formula & system & theory & remark & germanium 3d5/2 ionisation energy referred to the adsorbate-free surface's vacuum level after calibration against a single measured line [eV] & E$_{B}$(Ge 3d5/2) − E$_{B}$(substrate Ge 3d5/2) [eV] & Ge 3d5/2 CLS in the initial-state approximation, relative to the substrate peak [eV] & ΔBE_final(Ge 3d5/2) vs. substrate peak [eV] \\
\hline
adsorbate-free Ge(100) with buckled Ge-Ge dimers in a p(2×2) arrangement & surface Ge atom (bonded to 3 Ge, and to O of the adsorbate; 0.7 Å below the adsorbate-free surface's top heavy atom) beside intact adsorbed EtOH, coverage 0.78 per nm² & r2SCAN ΔSCF on r2SCAN+rVV10 geometries & a 3p hole stands in for the 3d one & 34.30 & 0.50 & 0.37 & 0.13 \\